Computed values

Task: estimate the r2SCAN+rVV10 result for a bilayer of H-MoSeTe (Se-Mo-Te from the bottom) in AbA AcA stacking (sites lettered from the bottom, anions in capitals) (remark: not checked against measurements).
Answer: ΔE relative to AbA BaB stacking 82.12 meV per unit cell, vertical separation between the closest atomic planes of neighboring layers 4.007 angstrom and Δφ (electrostatic potential in vacuum, above minus below) 1464.5 mV

Task: estimate the DFT (r2SCAN) result for an H atom (neighbours Ga at 1.58 Å (which has 3 O); nearest O at 2.70 and 2.71 Å) at an O vacancy holding one H (charge 0; as H on metal; the missing O was bonded to 2 Ga and 1 Zn; nearest metals Ga at 1.7 Å, Ga at 2.0 Å, Zn at 2.1 Å, Zn at 2.5 Å and Zn at 3.4 Å) in amorphous oxide of Ga and Zn in the atomic ratio 1:2 (remark: a learned potential made the glass; this form is never the stable one in HSE06).
Answer: integrated s spin density within the atom's PAW sphere 0.020 electrons

Q: What does rev-vdW-DF2//r2SCAN+rVV10 give for the reaction O-H* + TiCl4 → O-TiCl3* + HCl (first ligand exchange) on hydroxylated α-Al2O3(1-102), with 4.1 terminal OH and 4.1 bridging OH per nm² (1.22 nm² cell) (remark: not checked against measurements)?
A: The reactant adsorption energy (negative if bound) is -1.41 eV.

Q: What does rev-vdW-DF2 give for Ir(Me-amd)(CO)2 adsorbed on Ir(111) precovered with 11.2 Al per nm² (1.61 nm² cell, Me-amd: N,N'-dimethylacetamidinate) (remark: this method missed its lab check on clean surfaces; the surface itself rearranges; an adsorbed state may be short-lived; the search may have missed a lower arrangement of the layer; it binds differently on the clean surface)?
A: The E$_{ads}$ − E$_{ads}$(clean surface), positive if weaker is -0.68 eV.

Q: What does HISS give for C on Si's site with added H near the interface of nitrided SiO2 on the polar faces of 4H-SiC (3.2 Å into the 4H-SiC from interface 1, the Si face, (0001), of 4H-SiC against nitrided SiO2) (remark: one site in one model; the passivant doesn't stay bonded at the defect; not checked against measurements)?
A: The binding energy with respect to atomic H (positive = exothermic binding), q = +1 → +1 is 3.84 eV, the binding energy with respect to atomic H (positive = exothermic binding), q = 0 → 0 is 2.89 eV, the hydrogen binding energy referenced to the isolated atom (ε$_{F}$ = E$_{VBM}$ of 4H-SiC, positive if favorable) is 3.84 eV and the E$_{b}$ vs. free H atom (E$_{F}$ = E$_{v}$ + E$_{g}$/2 in 4H-SiC, > 0 if bound) is 2.89 eV.

Task: estimate the optB88-vdW on rev-vdW-DF2 geometries result for an ordered monolayer of the carboxylic acid C12H25NO2 (R-COOH → RCOO* + H*, R = 11-aminoundecyl, H* on a surface anion) on bare wurtzite ZnO(10$\bar{1}$0) (3.98 molecules per nm², 2 per cell) (remark: this kind of calculation missed its lab check; such changes were mostly too negative).
Answer: work function change upon coating (vacuum level shift, no band bending) -1.84 eV

Task: estimate the r2SCAN+rVV10 result for fluorinated m-ZrO$_{2}$(001) [7.5 bridging F nm⁻², 1.9 O nm⁻² → 2 F each] (1.07 nm² cell) (remark: a rebuilt layer, which a real surface needn't reach; from a provisional projection).
Answer: ⟨ICOHP⟩ before modification (intact back bonds to F and O, surface Zr receiving 1 added F) -3.84 eV and ⟨ICOHP⟩ after modification (intact back bonds to F and O, surface Zr with 1 added F) -4.01 eV

Task: estimate the harmonic transition-state theory on RPBE//rev-vdW-DF2 result for the conversion of adsorbed CH$_{3}$C(O)CHC(CH$_{2}$)O and adsorbed oxygen into adsorbed CH$_{2}$C(O)CHC(CH$_{2}$)O and adsorbed OH on Rh(100) (remark: a lower path, on which other bonds change too, may exist).
Answer: log₁₀(k$_{1}$/s⁻¹), forward step, per site with θ = 1 for each adsorbed reactant, T = 200 °C 6.5, log₁₀(k$_{1}$/s⁻¹), forward step, per site with θ = 1 for each adsorbed reactant, T = 300 °C 7.6, log₁₀(k$_{1}$/s⁻¹), forward step, per site with θ = 1 for each adsorbed reactant, T = 400 °C 8.4 and log10 of the backward rate constant in site⁻¹ s⁻¹ at 300 °C and unit coverages 4.0

Task: estimate the HSE06 ΔSCF on r2SCAN+rVV10 geometries result for an N atom (bonded to 2 C and Si, and to Hf of the surface; one of 2 alike) of intact adsorbed SiH(NMe2)3 on fluorinated monoclinic HfO2(-111), with 18.3 F per nm² (coverage 0.76 per nm²) (remark: its lab check passed, but had no case like this; the surface is metastable, as it has a lower form; a bond of the surface opens).
Answer: N 1s BE (vs. E$_{vac}$ of the adsorbate-free surface, one-point calibration to experiment) 406.75 eV

Task: estimate the DFT (LDA) result for layered hexagonal (held flat) GaN with Be on 8.33% of the cation sites and Zr on 8.33% of the cation sites (stress-free, one quasi-random Ga40Be4Zr4N48 cell) (remark: not checked against measurements).
Answer: E − E$_{wz}$ 358.3 meV per formula unit

Task: estimate the r2SCAN+rVV10 result for the etch step (*O)SiF3 + H(g) → *OH + SiF3(g) (H• breaking the last Si-O back bond, from the O side; once the site has reacted with 2 HF) on amorphous SiO$_{2}$ surface with a coverage of 4.1 OH/nm² (at a site with one Si that starts bonded to F at 1.56, F at 1.57, F at 1.57 and O at 1.60 Å, whose 1.60 Å bond breaks, 1.45 nm² cell) (remark: one patch of a glass that a learned potential made; one site of one small amorphous model; the surface is metastable, as it has a lower form).
Answer: product O-H bond length (new bond) 0.98 angstrom

Task: estimate the RPBE on r2SCAN geometries result for cadmium impurity atoms dissolved in niobium disilicide (NbSi$_{2}$) in P6$_{2}$22 (rich limits set by the pure elements or spontaneous vacancies, ignoring other compounds) (remark: not checked against measurements).
Answer: equilibrium activation energy for diffusion by the interstitial mechanism, relative to its most stable site (Nb-rich limit) 5.01 eV and equilibrium activation energy for diffusion by the interstitial mechanism, relative to its most stable site (Si-rich limit) 4.22 eV